First-principles data

MgPtGa in P-6m2
functional: RPA@r²SCAN
energy relative to the I4mm phase: -25.93 meV/atom

AuBiSn in R$\bar{3}$m
functional: PET-OMat-S (machine-learned potential)
remark: doubtful: it includes the strain energy of another functional's geometry
energy relative to the I4mm phase: 15.85 meV/atom